Calculations on a Pt dopant on a Co site (site 2 of 2) in FeCo2NiSe6 [#146] (1 of 6 replaced) with r2SCAN-L yield a density of states within about 0.4 eV of the Fermi energy of 0.639 states/eV per atom.
With HSE06, we obtain for SnSi6CGe6 [#8] a density of states within about 0.4 eV of the Fermi energy of 0.051 states/eV per atom.
Calculations on the neutral Al vacancy (site 2 of 5) in Pt3Cu2Al10 [#12] (simulation box of 45 atoms) with BEEF-vdW (remark: doubtful: the k-mesh, or the interpolation on it, may be too coarse) yield a density of states within about 0.4 eV of the Fermi energy of 0.369 states/eV per atom.
With r2SCAN, we obtain for Sc2NO [R-3m] a density of states within about 0.4 eV of the Fermi energy of 0.257 states/eV per atom.
With TM, we obtain for Ag7Cu2 [P-3m1] a density of states within about 0.4 eV of the Fermi energy of 0.279 states/eV per atom.
With TM, we obtain for a Mo dopant on a Zr site (7-fold site) in Zr5InPb3 [#193] (1 of 20 replaced) a density of states within about 0.4 eV of the Fermi energy of 0.656 states/eV per atom.
Calculations on Nb2MoZn [#123] with LDA (VWN) yield a density of states within about 0.4 eV of the Fermi energy of 0.600 states/eV per atom.
Calculations on TaNb7 [#139] with LDA yield a density of states within about 0.4 eV of the Fermi energy of 1.425 states/eV per atom.